We ran SevenNet-l3i5 (machine-learned potential) on Ta2WNbP4 (P-6m2) and found that its bulk modulus is 226 GPa. When CsScO2 (P4/nmm, No. 129) is calculated with GGA-PBEsol, the bulk modulus is 47 GPa. When PdCo3GeSi3 (R3, No. 146) is calculated with PET-OMat-S (machine-learned potential), the bulk modulus is 181 GPa. When BaTaNbF6 (P312) is calculated with PET-MAD-S 1.6 (machine-learned potential), the bulk modulus is 72 GPa. When Ca2ScTaO6 (R-3) is calculated with SevenNet-0 (machine-learned potential), the bulk modulus is 147 GPa. When Ga6P3As2Sb (P3m1) is calculated with PET-MAD-S 1.6 (machine-learned potential), the bulk modulus is 68 GPa. When AgGeP (R3m, No. 160) is calculated with PET-OMat-S+D3(BJ) (machine-learned potential), the bulk modulus is 62 GPa. We ran GGA-PBEsol on BaLaZnIn3 (P3m1, No. 156) and found that its bulk modulus is 38 GPa. We ran GGA-PBEsol on Na2YLiI5Br (P1, No. 1) and found that its bulk modulus is 10 GPa. We ran GGA-PBEsol on K2Sn2PSb (P3m1) and found that its bulk modulus is 26 GPa. When W2Se3Te (Imm2, No. 44) is calculated with rVV10, the bulk modulus is 47 GPa. When Ra3Sr3Te2O4 (P-1, No. 2) is calculated with GGA-PBEsol, the bulk modulus is 30 GPa. We ran MACE-MPA-0 (machine-learned potential) on Ti3MoAl4 (C2, No. 5) (remark: doubtful: the cell is unstable against strain in DFT) and found that its bulk modulus is 133 GPa. When MgAuAl4 (C2/m, No. 12) is calculated with GGA-PBEsol, the bulk modulus is 85 GPa. We ran PET-MAD-S 1.6+D3(BJ) (machine-learned potential) on Y2ScInN4 (Cmmm, No. 65) and found that its bulk modulus is 169 GPa. When Ti3Ge (I4/mmm, No. 139) is calculated with BEEF-vdW, the bulk modulus is 124 GPa.